First-principles data

Compound, Symmetry, Method, Electron occupation of the 2p subshell per carbon atom, DOS-weighted average of E − E_VBM over occupied C 2p states [eV], Electron occupation of the 1s subshell per hydrogen atom, DOS-weighted average of E − E_VBM over occupied H 1s states [eV], Electron occupation of the 2p subshell per oxygen atom, DOS-weighted average of E − E_VBM over occupied O 2p states [eV]
C3H9N3O3, P-1, r2SCAN+rVV10, 2.8, -4.31, 0.6, -5.63, 4.5, -2.84